First-principles data

the gas-phase reaction SnH3(OMe) → SnH2(OMe) + H was studied in PBE0-D3(BJ), where its bond-breaking enthalpy at 298 K equals 296.7 kJ mol⁻¹ and its entropy change of the reaction at 298 K and 1 bar equals 121 J/(mol K).

the gas-phase reaction SnMe(NMe2)3 → Sn(NMe2)3 + Me was studied in CCSD(T)//PBE0-D3(BJ), where its bond-breaking enthalpy at 298 K equals 264.4 kJ mol⁻¹.